formula & space group & theory & result \\
\hline
Nb$_5$S$_2$ & C2/c & r2SCAN & density of states at the Fermi level 0.68 per eV per atom \\
ordered W0.5Mo0.5CoP2 & P-6m2, #187 & r2SCAN & absorption cross section per particle volume (C$_{abs}$/V) for a small sphere immersed in water, 400 to 700 nm 12 μm²/μm³; absorption cross section per particle volume (C$_{abs}$/V) for a small sphere immersed in water, 700 to 1350 nm 4.5 μm²/μm³ \\
Ir$_4$CrV$_3$ & Cmmm & r2SCAN & density of states at the Fermi level 0.71 per eV per atom \\
Y10Si6B & P-31m & r2SCAN & net magnetic moment μ 0.03 μB per atom \\
Co$_3$FeN & Pm-3m & r2SCAN & G 114 GPa; tensile modulus 293 GPa; transverse contraction ratio 0.29; density 7.98 g/cm3; incompressibility K 235 GPa; universal elastic anisotropy index 0.19 \\
Zr$_6$Ge$_2$B & P-62m & r2SCAN & hyperbolic spectral bandwidth Δ(ħω) 0.00 eV; ⟨ε$_2$^inter⟩ (800–2500 nm) 27 \\
ZnNbTa & Cmme & r2SCAN & density 11.1 g/cm3 \\
BaSbTe$_2$F & P4/nmm & HSE06 & calculated min. direct gap 0.27 eV; calculated electronic band gap E$_g$ with SOC included 0.11 eV; calculated minimum direct band gap with spin-orbit coupling 0.11 eV \\